First-principles data

Fe5B2Si (I4/mcm), +2.4% uniaxial strain along [100], other dimensions held by MACE-MPA-0 (machine-learned potential) -> E_strain 5.332 meV atom⁻¹, tension-positive uniaxial stress 7.190 GPa
MgLa2NiIn (P4/mmm) by r2SCAN-L -> density of electronic states g(E) within roughly 0.2 eV on either side of the Fermi level 0.848 states/eV per atom
alpha-N (Pa-3) by r2SCAN+D3(BJ) (remark: doubtful) -> hole effective mass m_h* harmonically averaged over directions 8.187 m₀
Cd5SnSe4Te2 (Pmm2) by GGA-PBEsol -> computed VBM–CBM gap 0.0 eV
VHfSb (No. 139), (110)-plane biaxial strain: +1%, cell clamped out of plane by revTPSS -> computed VBM–CBM gap 0.0 eV
YGe2 (P6/mmm) by r²SCAN -> formation enthalpy -0.5 eV per atom
FeTlO3 (R-3) by GGA-PBEsol (remark: doubtful: it relaxed to a cell whose proportions differ from the given one's by over 8%) -> computed VBM–CBM gap 0.0 eV
AgRu5MoW (No. 38), +1.6% (001) biaxial strain by r²SCAN -> maximum first-shell bond length around ruthenium 2.844 angstrom, lattice strain Δd/d_0 of the (001) planes -1.270 %
ZrNb3AlN5 (Imm2), on the lattice of ZrNb3CrN5 by TM -> density of electronic states g(E) within roughly 0.2 eV on either side of the Fermi level 0.451 states/eV per atom
Al3InAsSb3 (No. 156) by r²SCAN -> effective mass of electrons 0.09 m₀
Ga4Pd3CoSr2 (No. 115) by mBEEF -> net spin moment 0.2 μB per atom
Ag2SiSe3 (P21/c) by HSE -> mean atomic volume 25 Å³ per atom
Ge2Bi2Te5 (Cm) by GGA-PBEsol -> mean atomic volume 31 Å³ per atom
CrCo3 (I4/mmm), -0.5% biaxial strain in the (001) plane by GGA-PBEsol (remark: doubtful) -> mean atomic volume 10 Å³ per atom
CuTiB (No. 164) by AM05 (remark: doubtful: it includes the strain energy of another functional's geometry) -> formation enthalpy -0.4 eV per atom
Sn4K4As2SbP (No. 8) by GGA-PBEsol -> formation enthalpy -0.4 eV per atom
Y3CoAl3Si2 (P-62m) by GGA-PBEsol -> density of electronic states g(E) within roughly 0.2 eV on either side of the Fermi level 0.273 states/eV per atom
ZnNb4C2As (No. 187) by MACE-MPA-0 (machine-learned potential) -> bulk modulus B 173 GPa
Pb2InLa6 (No. 189) by r2SCAN+SOC -> formation enthalpy -0.6 eV per atom
Pt5RhMg6 (No. 65), uniaxially strained by -1.5% along [010] by BEEF-vdW -> mean atomic volume 16 Å³ per atom
Ti2PbBaO6 (No. 38), uniaxially strained by +1.6% along [010] by SCAN -> E_strain 1.639 meV atom⁻¹, tension-positive uniaxial stress 3.246 GPa
AlNi2Pd (No. 123) by GGA-PBEsol -> C12 172.8 GPa, C13 160.9 GPa, C33 260.9 GPa, C44 125.2 GPa, highest spin magnetic moment among all atomic sites 0.299 μ_B, isotropic Poisson ratio (VRH) 0.313
C14H14Cl2ZnN2O (No. 2), using the C14H14Cl2HgN2O cell parameters by r2SCAN+D3(BJ) (remark: doubtful) -> hole effective mass m_h* harmonically averaged over directions 2.267 m₀
Mg2SnCd2Se5 (No. 107) by HSE (remark: doubtful: it includes the strain energy of another functional's geometry) -> formation enthalpy -0.8 eV per atom